{"formula": "monoclinic O5 Ti1 Zn4", "sg": "Pm, no. 6", "xc": "r2SCAN+U", "density [g/cm³]": 5.44, "energy above competing phases [meV/atom]": 56, "states at Fermi level [per eV per atom]": 0.09}
{"formula": "rhombohedral Mg2 S8 Sc1 Ti3", "sg": "R3̄m, no. 166", "case": "double counting: fixed, bands: r2scan, kelvin: 600", "xc": "r2SCAN+DMFT at 600 K with a fixed double counting", "magnetic ions' share of the states at the poorer edge of the gap by DMFT, taken as 0 if there is no gap or a wide band sets it [%]": 0.00}
{"formula": "MnAl2VSe5", "sg": "P3m1", "xc": "r2SCAN", "largest atomic moment [μB]": 4.33, "magnetisation [T]": 0.00, "lead of parallel spins over the best other order [meV per magnetic atom]": -91.4}
{"formula": "GeSiS", "sg": "Cmcm", "xc": "r2SCAN+rVV10", "formation energy [eV/atom]": -0.25}
{"formula": "cubic La3 O6 Ti1", "sg": "F4̄3m, no. 216", "xc": "r2SCAN+U", "largest atomic moment [μB]": 0.15, "magnetisation [T]": 0.06, "size of the spin polarisation at Fermi level [%]": 99}
{"formula": "FeVO3", "sg": "Pna21", "xc": "r2SCAN", "volume [Å³/atom]": 10.5}
{"formula": "cubic Fe9 Pd3 Rh4", "sg": "Pm3̄m, no. 221", "case": "(210) surface", "xc": "r2SCAN", "surface energy [J/m2]": 2.07}
{"formula": "cubic Ca1 Cs6 Sn8", "sg": "Pa3̄, no. 205", "case": "(110) surface", "xc": "r2SCAN", "surface energy [J/m2]": 0.20}
{"formula": "Lu2NiO5", "sg": "P-1", "xc": "r2SCAN+U", "volume [Å³/atom]": 12.1}
{"formula": "orthorhombic ordered In₀.₂₅Ga₀.₇₅N", "sg": "Pmc2₁, no. 26", "xc": "r2SCAN", "bulk modulus [GPa]": 180}
{"formula": "tetragonal Be1 Fe6 Ga1", "sg": "I4₁/amd, no. 141", "xc": "PBEsol", "bulk modulus [GPa]": 164}
{"formula": "La2MgO4", "sg": "Pbam", "case": "no spin", "xc": "r2SCAN+U", "calculated band gap [eV]": 2.77}
{"formula": "rhombohedral Cu20 Fe2 O13", "sg": "R3̄m, no. 166", "xc": "r2SCAN+U", "density [g/cm³]": 6.05, "energy above competing phases [meV/atom]": 41}
{"formula": "monoclinic C2 Mn1 N2 S2", "sg": "C2/m, no. 12", "case": "(112̄) surface", "xc": "r2SCAN+rVV10", "surface energy [J/m2]": 0.23}
{"formula": "monoclinic Co4 Cr1 Ge1 Si3 Ti3", "sg": "Pm, no. 6", "case": "double counting: fixed, bands: pbesol, kelvin: 600", "xc": "PBEsol+DMFT at 600 K with a fixed double counting, paramagnetic", "paramagnet's gap by DMFT [eV]": 0.0, "lasting local moment by DMFT [μB]": 1.90, "instantaneous local moment by DMFT [μB]": 2.71}
{"formula": "tetragonal Al2 Mn2 Th1", "sg": "I4/mmm, no. 139", "xc": "r2SCAN", "formation energy [eV/atom]": -0.30}
{"formula": "hexagonal Ge1 Pa2 S1", "sg": "P6₃/mmc, no. 194", "xc": "r2SCAN", "shear modulus [GPa]": 34, "Young's modulus [GPa]": 94}
{"formula": "tetragonal Br3 Cl3 Cs2 Ni1 Tl1", "sg": "I4/mmm, no. 139", "xc": "r2SCAN", "largest atomic moment [μB]": 1.50, "magnetisation [T]": 0.00, "lead of parallel spins over the best other order [meV per magnetic atom]": -87}
{"formula": "FeCN3H6S2", "sg": "C2/m", "xc": "r2SCAN+rVV10", "density [g/cm³]": 1.95, "energy above competing phases [meV/atom]": 8, "cohesive energy [eV/atom]": 4.00}
{"formula": "KBi2ScTiOs2O12", "sg": "R3", "xc": "HSE06", "calculated band gap [eV]": 1.42}
{"formula": "orthorhombic B7 Fe1", "sg": "Imm2, no. 44", "xc": "r2SCAN", "formation energy [eV/atom]": 0.04}
{"formula": "orthorhombic Ag4 Ni1 Pa1", "sg": "Cmcm, no. 63", "xc": "r2SCAN", "density [g/cm³]": 11.37, "energy above competing phases [meV/atom]": 32, "cohesive energy [eV/atom]": 3.83, "states at Fermi level [per eV per atom]": 0.55}
{"formula": "trigonal Al3 Ge3 Ni1", "sg": "P3̄m1, no. 164", "xc": "r2SCAN", "formation energy [eV/atom]": -0.19}
{"formula": "tetragonal B2 Fe2 Y1", "sg": "I4/mmm, no. 139", "xc": "r2SCAN", "formation energy [eV/atom]": -0.34}
{"formula": "orthorhombic Fe1 Sc1 Si1", "sg": "Pnma, no. 62", "case": "double counting: fixed, bands: pbesol, kelvin: 600", "xc": "PBEsol+DMFT at 600 K with a fixed double counting", "magnetic ions' share of the states at the poorer edge of the gap by DMFT, taken as 0 if there is no gap or a wide band sets it [%]": 0.00}
{"formula": "tetragonal As2 Sn2 Zn1", "sg": "I4₁/amd, no. 141", "xc": "r2SCAN+rVV10", "net magnetic moment [μB/atom]": 0.00}
{"formula": "tetragonal Cr3 Ni3 Pd1", "sg": "P4/mmm, no. 123", "xc": "r2SCAN", "net magnetic moment [μB/atom]": 0.08}
{"formula": "rhombohedral B6 K2 O1 Si2", "sg": "R3̄m, no. 166", "xc": "r2SCAN", "net magnetic moment [μB/atom]": 0.00}
{"formula": "hexagonal Cm₆NiAs₂", "sg": "P6̄2m, no. 189", "xc": "r2SCAN", "shear modulus [GPa]": 32, "Young's modulus [GPa]": 82}
{"formula": "orthorhombic F6 Hf1 Pb1", "sg": "Cmme, no. 67", "case": "(111) surface", "xc": "r2SCAN", "surface energy [J/m2]": 0.41}
{"formula": "monoclinic Hg2 O3 Zn1", "sg": "P2₁, no. 4", "xc": "r2SCAN+rVV10", "calculated least direct gap [eV]": 1.24}
{"formula": "monoclinic Ge1 Se4 Te1", "sg": "P2₁/c, no. 14", "xc": "r2SCAN+rVV10", "net magnetic moment [μB/atom]": 0.00}